- cubic Mg3BaO4 [Pm-3m]: mTASK (remark: doubtful) direction-averaged hole mass mh (harmonic mean) 0.620 mₑ
- orthorhombic InAgSTe [I2_12_12_1]: DFT-r2SCAN direction-averaged hole mass mh (harmonic mean) 0.242 mₑ, highest Γ-point phonon frequency of the simulation cell 289.8 1/cm